According to rSCAN, Fe3Rh [Pm-3m] (remark: not the ground state) has a volume of 13 Å³ per atom.